Mg2GaN (P6_3/mmc, no. 194)
functional: r²SCAN+rVV10, for the best-conducting or the mean polarisation
energy of the lowest plasmon for the best-conducting or the mean polarisation: 6.31 eV

SiO2 (I4/m)
functional: r²SCAN+rVV10
formation energy: -3.02 eV per atom
observed: SiO2 (low-temperature quartz, P3121): formation enthalpy -911.5 kJ/mol (298 K)

Yb2CdPb (P4/mmm, no. 123)
functional: phonons alone in PBEsol, at 300 K
mean free path of electrons at 300 K: 10.8 nm

LiZnPS4 (I-4, no. 82)
functional: optB86b-vdW
formation energy: -0.69 eV per atom

PbAl2O4 (Ama2)
functional: r2SCAN
calculated band gap: 4.18 eV

LuYO2Te (P4/nmm, no. 129)
functional: r2SCAN
volume: 18.6 Å³ per atom

rock salt SrO (Fm-3m, no. 225)
functional: r²SCAN, of the electrons alone, at long wavelengths
refractive index: 1.875
birefringence: 0.000
observed: refractive index 1.87 (at 589.3 nm, 293 K)

ThRuI (P-3m1)
functional: r2SCAN
remark: the magnetic order is undecided
net magnetic moment: 0.04 μB per atom